Computed values

With PET-OMat-S (machine-learned potential), we obtain for MgScSnZr₅ [Amm2] a bulk modulus B of 85 GPa.
Calculations on Pd₃PtSi₄ [Pm] with DFT-r2SCAN yield a bulk modulus B of 169 GPa.
Calculations on La2HFCl4 [C2/m] with SevenNet-0+D3(BJ) (machine-learned potential) (remark: doubtful: it relaxed to a cell whose proportions differ from the given one's by over 8%) yield a bulk modulus B of 35 GPa.
Calculations on Co5Pt3Pd2 [P4/mmm] with EAM (force field) yield a bulk modulus B of 213 GPa.